When a (1 0 1)-oriented surface of cesium mercury oxide (Cs2HgO2) in I4/mmm (top layer Cs, then O, from the bulk band edges) is calculated with HSE, the E_vac − E_VBM is 3.8 eV.

When a (0 0 1)-oriented surface of Co5Al3 intermetallic in Cmmm (top layer Co3Al, then Co2Al2) is calculated with r²SCAN, the workfunction is 4.9 eV.

When interstitial Al in BaAl2Te4 in P4/nbm (in the growth that favours it most) is calculated with r2SCAN+rVV10 with HSE06 band edges (remark: further charges may be stable), the defect formation energy at mid-gap is 1.19 eV.

When oxygen-site sulfur (S_O) in B-Nb2O5 in C2/c (site 8f at 0.11 0.45 0.97) is calculated with HSE (remark: further charges may be stable), the (4+/0) defect level above the top of the valence band is 2.71 eV and the (4+/0) defect level below the bottom of the conduction band is 1.39 eV.

We ran r2SCAN with HSE06 band edges on niobium-site titanium (Ti_Nb) in copper niobium oxide (CuNbO3) in P21/c (remark: further charges may be stable; Its formation energy is below zero at every Fermi level, so either the crystal takes up this defect in bulk, or a competing phase that would limit it isn't listed) and found that its number of unpaired spins in charge state 0 is 1 and its number of unpaired spins in charge state -1 is 0.00.

When the Ta8CN7(1 1 1) surface in Fm-3m (top layer N (out of 4 N), then 4 Ta) is calculated with r²SCAN, the workfunction is 5.0 eV.

When a self-trapped hole (STH) in Al2CS in I-42d is calculated with r²SCAN (remark: no self-trapped carrier was found), the energy gain upon self-trapping is 0.00 eV.

When the (001) surface of VPd6In in P4/mmm (ending in PdIn over 2 Pd and, on the other side, ending in 2 Pd over VPd) is calculated with r²SCAN, the mean E_surf is 1.41 J m-2 and the half the trace of the mean surface stress tensor (tensile positive) is 1.6 N/m.

We ran r²SCAN on a (1 1 0)-oriented surface of yttrium magnesium silicide (Y2MgSi2) in P4/mbm (top layer a half layer of Mg, then Y) and found that its mean of the two principal surface stresses (tension positive) is 1.0 N/m.

When the (001) surface of Hg3Se2S in Cc (ending in 2 Hg over Se2S) is calculated with r2SCAN+rVV10, the workfunction is 5.3 eV.

We ran r2SCAN with HSE06 band edges on Li on Be's site in HgBeS2 in I-42d (in the growth that favours it most) (remark: further charges may be stable) and found that its defect formation energy at mid-gap is 0.24 eV.

When the (010) surface of Sc5SeS4 in Immm (ending in Sc5SeS4 over Sc5SeS4) is calculated with r²SCAN, the mean of the two principal surface stresses (tension positive) is 2.6 N/m.

When Te vacancy in CdZn3Te4 in P-43m (in the growth that favours it most) is calculated with r2SCAN+rVV10 with HSE06 band edges, the E_form at the VBM (q = +2) is 0.60 eV, the E_form at the VBM (q = +1) is 1.71 eV, the E_form at the VBM (q = 0) is 2.07 eV, the E_form at the VBM (q = -1) is 3.71 eV, the E_form at the VBM (q = -2) is 5.12 eV and the E_form at the VBM (q = -3) is 7.70 eV.

When germanium-site aluminum (Al_Ge) in sillenite Bi12GeO20 is calculated with r2SCAN with HSE06 band edges, the number of unpaired spins in charge state +1 is 0.00, the number of unpaired spins in charge state 0 is 1 and the number of unpaired spins in charge state -1 is 0.00.

We ran r²SCAN on a (11-21)-oriented surface of HoMgIn intermetallic in P-62m (top layer MgIn, then Ho and, on the other side, top layer 2 In, then 2 Ho) and found that its mean E_surf is 1.11 J m-2 and its half the trace of the mean surface stress tensor (tensile positive) is 0.7 N/m.

When titanium-site aluminum (Al_Ti) in indium titanium oxide (In2Ti2O7) in C2/m is calculated with HSE, the (2+/1+) defect level above the top of the valence band is 0.95 eV, the (2+/1+) defect level below the bottom of the conduction band is 3.91 eV, the (1+/1-) defect level above the top of the valence band is 1.30 eV and the (1+/1-) defect level below the bottom of the conduction band is 3.56 eV.

When the Ba3Ge2B6O16(0 0 1) surface in P-1 (top layer O, then Ge, O, O and O) is calculated with r²SCAN, the displacement of surface oxygen atoms away from the middle of the slab is -0.03 angstrom.

We ran r2SCAN on a learned potential's paths on Al_i diffusion in Pt2Al3 intermetallic in P-3m1 (path: the easiest) and found that its migration barrier Em is 0.71 eV.

When a small electron polaron in bismuth tungsten oxide (Bi6WO12) in R-3 is calculated with r2SCAN+rVV10, the energy gain upon self-trapping is 0.23 eV, the energy level below the conduction band minimum is 0.80 eV and the lattice distortion energy is 0.57 eV.

When a (10-10)-oriented surface of scandium cobalt antimonide (Sc6CoSb2) in P-62m (top layer Sc, then Sb) is calculated with r²SCAN, the displacement of surface scandium atoms away from the middle of the slab is -0.25 angstrom.

We ran r²SCAN on a (10-10)-oriented surface of Zr5GaSn3 intermetallic in P63/mcm (top layer Sn, then Zr) and found that its displacement of surface tin atoms away from the middle of the slab is 0.03 angstrom.

We ran r²SCAN on the (01-12) surface of LiHF2 in R-3m (ending in F over LiH) and found that its specific surface energy is 0.2 J m-2.

When the Sr2Fe3O3Se2(1 0 0) surface in Pbam (top layer O, then Fe and SrSe) is calculated with r²SCAN, the specific surface energy is 0.9 J m-2.

We ran r2SCAN with HSE06 band edges on interstitial Zr in Ruddlesden-Popper Ba2ZrO4 in I4/mmm (remark: further charges may be stable) and found that its (4+/3+) defect level above the top of the valence band is 3.92 eV and its (4+/3+) defect level below the bottom of the conduction band is 0.68 eV.

We ran DD-RSH-CAM on an oxygen self-interstitial (O_i) in alpha-Bi2O3 in P21/c and found that its (2+/0) defect level above the top of the valence band is 1.05 eV, its (2+/0) defect level below the bottom of the conduction band is 2.84 eV, its (0/2-) defect level above the top of the valence band is 1.80 eV and its (0/2-) defect level below the bottom of the conduction band is 2.09 eV.

We ran r²SCAN on the neutral oxygen vacancy (V_O) in La2Fe2O3S2 in I4/mmm (site 2a at 0 0 0, O-rich) and found that its formation energy before geometry optimization is 4.61 eV and its Δμ_tot is 0.0 Bohr magnetons.

We ran HSE on vacancy-assisted diffusion of substitutional copper on zinc sites in zinc selenide (ZnSe) (q = -3) (remark: The guest and the vacancy have formal charges of one sign, so they may repel, and be kept together only by the definition) and found that its barrier to long-range migration in three dimensions is 1.21 eV and its highest TS energy among impurity hops is 0.97 eV.

When the neutral germanium vacancy (V_Ge) in AuCu3-type UGe3 (Ge-rich) is calculated with r²SCAN, the formation energy before geometry optimization is 0.78 eV and the Δμ_tot is 0.8 Bohr magnetons.

We ran r²SCAN on a (0 0 1)-oriented surface of niobium silicide (Nb2Si) in Pnma (top layer Nb, then Si) and found that its workfunction is 4.3 eV.

When a (0 1 1)-oriented surface of Tm6Ni2Ga intermetallic in Immm (top layer a half layer of Ga, then Tm) is calculated with r²SCAN, the specific surface energy is 1.3 J m-2.

When a substitutionally disordered alloy of Co2Fe0.25Ta0.75Ga in Fm-3m is calculated with r²SCAN, the average Co–Fe bond length is 2.50 angstrom and the average Co–Ta bond length is 2.55 angstrom.

When the CsMn2V2O7Cl(0 0 1) surface in Pma2 (top layer Mn, then Cl, from the bulk band edges) is calculated with r2SCAN+U, the E_vac − E_VBM is 5.2 eV.